First-principles data

r2SCAN meta-GGA gives geikielite (magnesium metatitanate) an electron self-trapping energy of 0.71 eV and a depth of the self-trapped electron's level of 1.69 eV.